First-principles data

BaCoC2O6 (R-3m), no spin
functional: v2-sregTM
density of states within about 0.4 eV of the Fermi energy: 0.247 states/eV per atom